C15H10F2N2O5 (Pc) by r2SCAN+rVV10 → hole mass (at 4° from a) 6.2 m_e, hole mass (at 4° from the normal to the ab plane) 18 m_e
C16H40Br6Mg4O5 (I-4) by r2SCAN+rVV10 → hole mass (in the ab plane) 1.4 m_e
magnesium dititanate (MgTi2O5) (Cmc2_1) by r2SCAN → hole mass (along c) 1.6 m_e, hole mass (along b) 3.0 m_e, hole mass (along a) 6.2 m_e
In2Se3 (Cc) by r2SCAN+rVV10 → hole mass (at 8° from c) 0.29 m_e, hole mass (along b) 1.9 m_e, hole mass (at 8° from the normal to the bc plane) 4.3 m_e